Simulation summary

L12 HfPt₃ (Pm3̄m, #221), ε_biax = -2.25% in the (001) plane by HSE06 => theoretical band gap 0.00 eV